triclinic NiSnF4 (P-1, triclinic) was studied in r2SCAN+U, where its net spin moment equals 0.00 μ_B/atom. Within DFT-r2SCAN, a (100)-oriented surface of tetragonal RhNbO4 (I41md, tetragonal) is found to have an E_vac − E_VBM of 6.29 eV. rhombohedral CsSc3Zr4N8 (R-3m, rhombohedral) was studied in r2SCAN+rVV10, where its theoretical density equals 5.95 g/cm3, its formation energy with respect to competing phases equals 18 meV atom⁻¹, its E_coh equals 6.66 eV/atom and its electronic density of states at the Fermi level N(EF) equals 0.14 per eV per atom. monoclinic GaClF2 (C2/m, monoclinic) was studied in HSE06+D3, where its net spin moment equals 0.00 μ_B/atom. Na3SiTe3 (P21/c) was studied in r2SCAN+rVV10, where its net spin moment equals 0.00 μ_B/atom. Within r2SCAN+rVV10, Li2TlMgSbSe4 (P63mc) is found to have a formation energy of -0.94 eV/atom. The (11-20) surface of Pt3B (P6322) was studied in DFT-r2SCAN, where its work function φ equals 5.54 eV. Within DFT-PBEsol, monoclinic Ca2Ti3Ge4 (P21/c, monoclinic) is found to have a K0 of 93 GPa.